With SevenNet-0 (machine-learned potential), we obtain for WSe3 (space group Pm-3m, #221) (remark: doubtful: it includes the strain energy of another functional's geometry) a relative energy vs. the P4/mbm polymorph of 292.1 meV per atom.